Computed values

ωB97X-D3(BJ) gives the gas-phase reaction Sn(NH₂)Cl + NH₃ → Sn(NH₂)₂ + HCl a Sn-N distance (new bond, first product) of 2.01 angstrom, a Mayer bond order of the first product's new tin–nitrogen bond of 0.95, a Hirshfeld atomic charge of tin in product 1 of 0.38 e, a length of the newly formed H–Cl bond in the second product of 1.28 angstrom and a second-product Mayer bond order for the newly created H–Cl bond of 0.99.